DFT results

[PBEsol on HSE06 geometries] zincblende Si0.5Ge0.5 (space group F-43m, No. 216), Mn replacing Si (MnSi), an ordered alloy, charge +1, spin 1, about Td symmetry, nucleus: Mn with 4 Ge at 2.51 Å, part of the defect and with the most spin (remark: may be spin-contaminated): N↑ − N↓ in the atom's Voronoi cell = 3.494 electrons
[HSE06] bixbyite In2O3 (space group Ia-3), C on O's site next to F on O's site, charge 0, spin 1/2, about C1 symmetry, nucleus: F with 2 In at 2.16 to 2.19 Å, part of the defect, 3.0 Å from the atom with the most spin (remark: this charge is never the stable one): N↑ − N↓ in the atom's Voronoi cell = 0.005 electrons, p contribution to the site's PAW-sphere spin magnetisation = 0.003 electrons
[HSE06] zircon-type hafnium orthosilicate, Si–Si complex (SiHf–SiHf), charge -1, spin 1/2, about C1 symmetry, nucleus: Si with 4 O at 1.60 to 1.68 Å, part of the defect, 2.89 Å from the atom with the most spin (remark: this charge is never the stable one): N↑ − N↓ in the atom's Voronoi cell = 0.034 electrons, s-orbital spin population in the atom's PAW sphere = -0.001 electrons, d-orbital spin population in the atom's PAW sphere = 0.003 electrons
[HSE06] monoclinic hafnia, Si–S complex (SiHf–SO), charge +1, spin 1/2, on the O site with 4 Hf at a mean 2.20 Å, about C1 symmetry, nucleus: Hf with 6 O at 1.99 to 2.22 Å and 1 S at 2.57 Å, 2.57 Å from the atom with the most spin (remark: this charge is never the stable one): N↑ − N↓ in the atom's Voronoi cell = 0.018 electrons, p contribution to the site's PAW-sphere spin magnetisation = 0.002 electrons, d-orbital spin population in the atom's PAW sphere = 0.007 electrons
[HSE06] 4H-SiC (space group P63mc), Be on Si's site next to F on C's site, 4H polytype, charge 0, spin 1/2, on the hexagonal site of Si and the quasi-cubic site of C, about C1 symmetry, nucleus: Si with 3 C at 1.85 to 1.86 Å, with the most spin (remark: this charge is never the stable one): N↑ − N↓ in the atom's Voronoi cell = 0.440 electrons, s-orbital spin population in the atom's PAW sphere = 0.036 electrons, p contribution to the site's PAW-sphere spin magnetisation = 0.187 electrons, d-orbital spin population in the atom's PAW sphere = 0.001 electrons
[PBEsol on HSE06 geometries] silicon (Si), Se–Au complex (SeSi–AuSi), charge +2, spin 1/2, about Cs symmetry, nucleus: Se with 3 Si at 2.43 Å and 1 Au at 2.71 Å, part of the defect, 4.18 Å from the atom with the most spin: N↑ − N↓ in the atom's Voronoi cell = 0.010 electrons
[PBEsol on HSE06 geometries] ordered Hf0.5Zr0.5O2 (space group Pc, No. 7), H–La complex (H_i–La_Zr), polar orthorhombic phase, Hf and Zr in alternate (001) planes, charge -1, spin 1/2, about C1 symmetry, nucleus: Zr with 7 O at 2.08 to 2.21 Å, 3.29 Å from the atom with the most spin (remark: this charge is never the stable one): N↑ − N↓ in the atom's Voronoi cell = 0.140 electrons
[DD-PBE0 on HSE06 geometries] cubic Y2O3 (space group Ia-3), Si on Y's site next to Zr on Y's site, charge +1, spin 1/2, on the Y site with 6 O at a mean 2.28 Å and the Y site with 6 O at a mean 2.28 Å, about C1 symmetry, nucleus: Zr with 6 O at 2.05 to 2.76 Å, part of the defect and with the most spin (remark: this charge is never the stable one): N↑ − N↓ in the atom's Voronoi cell = 0.454 electrons